{"formula": "gaseous GeMe2(OH)2", "case": "name: dihydroxydimethylgermane", "xc": "G0W0@ωB97X-D3(BJ)//ωB97X-D3(BJ)", "remark": "not checked against measurements", "electron binding energy of occupied level 10, numbered downward from the highest with degenerate levels taken together [eV]": 22.6, "electron binding energy of occupied level 11, numbered downward from the highest with degenerate levels taken together [eV]": 23.1, "electron binding energy of occupied level 12, numbered downward from the highest with degenerate levels taken together [eV]": 30.5}